First-principles data

orthorhombic YCoSn in #62, (100) surface, 3.6 Å film by HISS+SOC (remark: doubtful: this k-mesh is coarse for a metal) -> electron affinity (EA) 3.2 eV
orthorhombic Y₂CuSe in #63, (100) surface, 3.9 Å film by HSE06 (remark: doubtful: it includes the strain energy of another functional's geometry) -> surface formation energy 1.2 J/m2